Simulation summary

- Na2HBO2 in Cmcm, No. 63: r2SCAN with spin–orbit coupling valence spin splitting 0.00 meV, valence spin splitting coefficient α 0.00 eV Å, conduction spin splitting 0.00 meV, conduction spin splitting coefficient α 0.00 eV Å
- K3NaAg2Sb2 in Pm, No. 6: r2SCAN with spin–orbit coupling valence spin splitting 0.00 meV, conduction spin splitting 0.00 meV, conduction spin splitting coefficient α 0.17 eV Å
- β-antimony(III) oxide: r2SCAN with spin–orbit coupling valence spin splitting 0.00 meV, valence spin splitting coefficient α 0.00 eV Å, conduction spin splitting 0.00 meV, conduction spin splitting coefficient α 0.00 eV Å
- C14H12O2Se in C2/c, No. 15: r2SCAN with spin–orbit coupling valence spin splitting 0.00 meV, valence spin splitting coefficient α 0.00 eV Å, conduction spin splitting 0.00 meV, conduction spin splitting coefficient α 0.00 eV Å
- titanium dioxide-II: r2SCAN with spin–orbit coupling valence spin splitting 0.00 meV, valence spin splitting coefficient α 0.00 eV Å, conduction spin splitting 0.00 meV, conduction spin splitting coefficient α 0.00 eV Å
- ordered Rb0.5K0.5Cl3 in P2/m, No. 10: r2SCAN with spin–orbit coupling valence spin splitting 0.00 meV, valence spin splitting coefficient α 0.00 eV Å, conduction spin splitting 0.00 meV, conduction spin splitting coefficient α 0.00 eV Å
- GaGeSbSe in P3m1, No. 156: r2SCAN with spin–orbit coupling valence spin splitting 97 meV, conduction spin splitting 33 meV, conduction spin splitting coefficient α 0.68 eV Å
- NaTlCl4 in I4_1/a, No. 88: r2SCAN with spin–orbit coupling valence spin splitting 0.00 meV, valence spin splitting coefficient α 0.00 eV Å, conduction spin splitting 0.00 meV, conduction spin splitting coefficient α 0.00 eV Å
- C28H32B2N8O2S4U in P-1, No. 2: r2SCAN with spin–orbit coupling valence spin splitting 0.00 meV, valence spin splitting coefficient α 0.00 eV Å, conduction spin splitting 0.00 meV, conduction spin splitting coefficient α 0.00 eV Å
- silver indium sulfide in R-3m, No. 166: r2SCAN with spin–orbit coupling valence spin splitting 0.00 meV, valence spin splitting coefficient α 0.00 eV Å, conduction spin splitting 0.00 meV, conduction spin splitting coefficient α 0.00 eV Å
- C13H18BrNO2 in P-1, No. 2: r2SCAN with spin–orbit coupling valence spin splitting 0.00 meV, valence spin splitting coefficient α 0.00 eV Å, conduction spin splitting 0.00 meV, conduction spin splitting coefficient α 0.00 eV Å
- Ba3Zr2S7 in I4/mmm: r2SCAN with spin–orbit coupling valence spin splitting 0.00 meV, valence spin splitting coefficient α 0.00 eV Å, conduction spin splitting 0.00 meV, conduction spin splitting coefficient α 0.00 eV Å
- SrLaCuSe3 in Pnma, No. 62: r2SCAN with spin–orbit coupling valence spin splitting 0.00 meV, valence spin splitting coefficient α 0.00 eV Å, conduction spin splitting 0.00 meV, conduction spin splitting coefficient α 0.00 eV Å
- Na3WO4Cl in P4/nmm, No. 129: r2SCAN with spin–orbit coupling valence spin splitting 0.00 meV, valence spin splitting coefficient α 0.00 eV Å, conduction spin splitting 0.00 meV, conduction spin splitting coefficient α 0.00 eV Å
- C12H17N3O2S in Pc, No. 7: r2SCAN with spin–orbit coupling valence spin splitting 0.00 meV, conduction spin splitting 0.00 meV
- KTl2PaS4 in P2/m: r2SCAN with spin–orbit coupling valence spin splitting 0.00 meV, valence spin splitting coefficient α 0.00 eV Å, conduction spin splitting 0.00 meV, conduction spin splitting coefficient α 0.00 eV Å